* glassy Ga₂O₃, O atom (bonded to 4 Ga; 3.48 Å from the defect) at interstitial H (charge -1; as H on metal; nearest metals Ga at 1.6 Å, Ga at 2.8 Å, Ga at 2.9 Å, Ga at 3.0 Å and Ga at 3.2 Å): HSE06 on r²SCAN geometries (remark: such values missed their lab check; a learned potential made the glass; usually not the lowest form at this charge; the sign means little, as η is near 1) C_Q(¹⁷O) -2.83 MHz
* amorphous In-Ga-Zn-O (In:Ga:Zn = 1:3:6), O atom (bonded to 4 Zn; 3.32 Å from the defect) at interstitial H (charge -1; as H on metal; nearest metals Zn at 1.6 Å, Zn at 1.8 Å, Ga at 2.5 Å, Zn at 3.1 Å and In at 3.2 Å): DFT (r2SCAN) (remark: such values missed their lab check; a learned potential made the glass; usually not the lowest form at this charge) C_Q(¹⁷O) 2.69 MHz, asymmetry parameter η of the electric field gradient tensor 0.64